According to HSE06 on r²SCAN geometries, a Zn atom (bonded to 4 O; 3.89 Å from the defect) at an O vacancy (charge 0; the missing O was bonded to 2 Ga and 2 Zn; nearest metals Ga at 1.5 Å, Ga at 1.6 Å, Zn at 2.5 Å, Zn at 2.8 Å and Zn at 3.3 Å) in amorphous InGaZnO_x (In/Ga/Zn molar ratio 1/1/4) (remark: such values missed their lab check; a learned potential made the glass; includes a lasting rearrangement of the glass) has a quadrupole coupling C_Q of ⁶⁷Zn of -11.7 MHz. At the DFT-r2SCAN level, a Zn atom (bonded to 4 O; 3.79 Å from the defect) at interstitial H (charge -1; as a hydroxyl; nearest metals Zn at 2.6 Å, Zn at 2.7 Å, Zn at 2.9 Å, Ga at 3.0 Å and In at 3.2 Å) in amorphous InGaZnO_x (In/Ga/Zn molar ratio 1/3/6) (remark: such values missed their lab check; a learned potential made the glass; it may ionize in a larger cell; metals trap two of the electrons, and in HSE06 such forms are almost never as stable as charge +1; the sign means little, as η is near 1) shows a quadrupole coupling C_Q of ⁶⁷Zn of -11.8 MHz and a field-gradient asymmetry η of 0.96.